DFT results

monoclinic PtHf₂As (P2₁/m, #11)
functional: r2SCAN meta-GGA
worst-axis resistivity scaling figure of merit ρ_0 × λ: 40.0 ×10⁻¹⁶ Ω m²

tetragonal GaRh₂CaSi (I4mm, #107)
functional: r2SCAN meta-GGA
worst-axis resistivity scaling figure of merit ρ_0 × λ: 17.4 ×10⁻¹⁶ Ω m²

tetragonal Al₂W₅V (P4̄m2, #115)
functional: r2SCAN meta-GGA
worst-axis resistivity scaling figure of merit ρ_0 × λ: 19.9 ×10⁻¹⁶ Ω m²

monoclinic In₂Ba₂Ge₂As (C2/m, #12)
functional: r2SCAN meta-GGA
worst-axis resistivity scaling figure of merit ρ_0 × λ: 235 ×10⁻¹⁶ Ω m²